Simulation summary

- surface reaction CH3OH_ads → CH2OH_ads + H_ads on single-crystal Ru(10-15): harmonic transition-state theory on RPBE//rev-vdW-DF2 log10 of the forward rate constant in s⁻¹ at 200 °C 6.7, log10 of the forward rate constant in s⁻¹ at 300 °C 7.5, log10 of the forward rate constant in s⁻¹ at 400 °C 8.2, log10 of the reverse rate coefficient in s⁻¹ per surface site at 300 °C, for unit coverages of the reacting species 4.9, reactive sticking coefficient at 300 °C (log10) -5.4